DFT results

tetragonal BaSnF4 | rev-vdW-DF2 | density ρ 5.27 g/cm³ | signed distance to the hull of all other phases (positive above) -23 meV/atom [observed: density = 5.15 g/cm³ (tetragonal, X-ray density)]
Na2SnOTe (Immm) | DFT (r2SCAN) | density ρ 4.07 g/cm³ | signed distance to the hull of all other phases (positive above) 198 meV/atom | cohesive energy 3.16 eV per atom
IrO2 (P-3m1) | DFT (r2SCAN) | density ρ 10.25 g/cm³ | signed distance to the hull of all other phases (positive above) 304 meV/atom | cohesive energy 4.91 eV per atom | electronic DOS g(E_F) 0.72 per eV per atom [observed: IrO2 (P42/mnm): density = 11.655 g/cm³; IrO2 (tetragonal, P42/mnm): cohesive energy = 4.6736 eV per atom (0 K)]
Y5Os4Si14 (P21/c) | DFT (r2SCAN) | density ρ 6.57 g/cm³ | signed distance to the hull of all other phases (positive above) -12 meV/atom | cohesive energy 5.82 eV per atom | electronic DOS g(E_F) 0.32 per eV per atom
Cs6MgC48 (P6/mmm) | DFT (r2SCAN) | density ρ 3.01 g/cm³ | signed distance to the hull of all other phases (positive above) 30 meV/atom | cohesive energy 6.80 eV per atom | electronic DOS g(E_F) 0.22 per eV per atom
MgPdSn (P63mc) | DFT (PBEsol) | density ρ 7.21 g/cm³ | electronic DOS g(E_F) 0.36 per eV per atom
KAsH2 (Cm) | DFT (r2SCAN) | density ρ 2.24 g/cm³ | cohesive energy 2.39 eV per atom
NaAsS2 (C2/c) | r²SCAN+rVV10 | density ρ 3.07 g/cm³ | signed distance to the hull of all other phases (positive above) 14 meV/atom | cohesive energy 3.29 eV per atom [observed: NaAsS2 (monoclinic, P21/c): density = 2.86 g/cm³ (directly measured density)]
cubic Na3PS4 | DFT (PBEsol) | density ρ 2.28 g/cm³ [observed: density = 2.2 g/cm³ (cubic, approximate value)]
Zr3Nb2Ge3B (P-1) | DFT (r2SCAN) | density ρ 7.43 g/cm³ | signed distance to the hull of all other phases (positive above) 97 meV/atom | cohesive energy 6.09 eV per atom | electronic DOS g(E_F) 0.33 per eV per atom
InSnTe2 (R-3m) | DFT (r2SCAN) | density ρ 6.49 g/cm³ | signed distance to the hull of all other phases (positive above) 62 meV/atom | cohesive energy 2.86 eV per atom | electronic DOS g(E_F) 0.45 per eV per atom
YZnAsO (R-3m) | DFT (r2SCAN) | density ρ 5.85 g/cm³ | signed distance to the hull of all other phases (positive above) 10 meV/atom | cohesive energy 4.85 eV per atom
NbO(PO4) (Cc) | DFT (r2SCAN) | density ρ 3.76 g/cm³ | signed distance to the hull of all other phases (positive above) 11 meV/atom | cohesive energy 6.11 eV per atom
CsNO3 (Pmmn) | r²SCAN+rVV10 | density ρ 3.87 g/cm³ | cohesive energy 3.96 eV per atom [observed: CsNO3 (α): density = 3.685 g/cm³ (293 K)]
Ta3Al (Pm-3n) | DFT (r2SCAN) | density ρ 13.61 g/cm³ | signed distance to the hull of all other phases (positive above) 72 meV/atom | cohesive energy 7.02 eV per atom | electronic DOS g(E_F) 1.35 per eV per atom
Zn3SbBr3 (Pmm2) | r²SCAN+rVV10 | density ρ 4.59 g/cm³ | signed distance to the hull of all other phases (positive above) 46 meV/atom | cohesive energy 2.38 eV per atom
Pb2IF3 (P4/nmm) | r²SCAN+rVV10 | density ρ 7.63 g/cm³ | signed distance to the hull of all other phases (positive above) 12 meV/atom | cohesive energy 3.85 eV per atom
TmAgSn (P63mc) | DFT (r2SCAN) | density ρ 9.51 g/cm³ | signed distance to the hull of all other phases (positive above) -93 meV/atom | electronic DOS g(E_F) 0.12 per eV per atom
NbSe2Br2 (C2/m) | optB86b-vdW | density ρ 5.32 g/cm³
CsAgTe (P63/mmc) | r²SCAN+rVV10 | density ρ 5.57 g/cm³ | signed distance to the hull of all other phases (positive above) -31 meV/atom | cohesive energy 2.92 eV per atom
NaLiSe (Pnma) | DFT (PBE) | density ρ 3.02 g/cm³ | signed distance to the hull of all other phases (positive above) -5 meV/atom | cohesive energy 2.95 eV per atom
LiScS2 (R-3m) | r²SCAN+rVV10 | density ρ 2.72 g/cm³ | signed distance to the hull of all other phases (positive above) -90 meV/atom | cohesive energy 5.04 eV per atom
ThH2Br2 (R-3m) | optB86b-vdW | density ρ 6.72 g/cm³ | signed distance to the hull of all other phases (positive above) -54 meV/atom
rock-salt ScSb (Fm-3m) | r²SCAN+rVV10 | density ρ 5.50 g/cm³ | signed distance to the hull of all other phases (positive above) -198 meV/atom | cohesive energy 4.64 eV per atom | electronic DOS g(E_F) 0.15 per eV per atom [observed: cohesive energy = 774 kJ/mol (heats of formation)]
WO2Cl2 (Pmn2_1) | DFT (r2SCAN) | density ρ 4.40 g/cm³ | cohesive energy 5.03 eV per atom [observed: WO2Cl2 (orthorhombic): density = 4.67 g/cm³ (298 K)]
rock-salt TaC (Fm-3m) | DFT (r2SCAN) | density ρ 14.40 g/cm³ | electronic DOS g(E_F) 0.30 per eV per atom [observed: density = 14.5 g/cm³ (cubic, 293 K)]
ThTe2BrCl (P-1) | r²SCAN+D4 | density ρ 5.75 g/cm³ | signed distance to the hull of all other phases (positive above) 22 meV/atom
Ti4C3N (Pm-3m) | DFT (r2SCAN) | density ρ 5.04 g/cm³ | signed distance to the hull of all other phases (positive above) -2 meV/atom | cohesive energy 7.05 eV per atom | electronic DOS g(E_F) 0.21 per eV per atom
SnGeS2 (Pmn21) | optB86b-vdW | density ρ 4.71 g/cm³ | signed distance to the hull of all other phases (positive above) 8 meV/atom
K3Au3Sb2 (R-3m) | DFT (r2SCAN) | density ρ 6.46 g/cm³ | cohesive energy 2.79 eV per atom
Pb3O2(CO3) (Pna2_1) | r²SCAN+rVV10 | density ρ 8.29 g/cm³ | cohesive energy 4.89 eV per atom
AlB2P3O12 (P1) | DFT (r2SCAN) | density ρ 2.25 g/cm³ | cohesive energy 5.92 eV per atom